First-principles data

Task: estimate the r²SCAN+rVV10 result for Cs8(SH)3(SeH)3S·H2O (Pm, No. 6) (spin-restricted).
Answer: atomic volume 25.5 Å3/atom

Q: What does r²SCAN+rVV10 give for CsPt3CdIn4 (P-4m2, No. 115)?
A: The net spin moment is 0.00 Bohr magnetons per atom.